First-principles data

Compound, Space group, Functional, Result
Li2NiAlO4, "C2/c, #15", r2SCAN+U, net moment 0.00 μB per atom
Tl4GdTe3, "I4/mcm, #140", DFT-r2SCAN, density 8.76 g/cm³; energy above competing phases 130 meV/atom; cohesive energy 3.02 eV/atom; states at Fermi level 0.55 per eV per atom